palmierite-type Sr3V2O8, In-on-Sr substitution (In_Sr) (10-fold site), In doping level: 16.7% / DFT (PBEsol) (remark: doubtful) / cell spin magnetic moment: 0.124 μB / maximum local spin moment: 0.030 μB
NaYSSe (#160), P-on-Se substitution (P_Se), 1 of 7 replaced / HISS / cell spin magnetic moment: 1 μB
W2MoSe2Te4 (#187), neutral vacant Se site (Vac_Se), simulation box of 36 atoms / r2SCAN+rVV10 (remark: doubtful: the moment doesn't fit the electron count, so bands are partly filled on this k-mesh) / cell spin magnetic moment: 0.505 μB / maximum local spin moment: 0.202 μB
Ag2In2S3Te (#5), As-on-Te substitution (As_Te), As doping level: 20% / HISS / cell spin magnetic moment: 1 μB / maximum local spin moment: 0.406 μB